First-principles data

wurtzite-type GaN with lanthanum substituted on 16.7% of the cation sites, (0001) film at -2% biaxial strain, one quasi-random Ga40La8N48 cell; DFT-PBEsol (remark: the same calculation in r2SCAN+rVV10 missed its lab check); high-frequency dielectric constant perpendicular to the c axis: 6.70; high-frequency relative permittivity ε$_∞$ along c: 6.96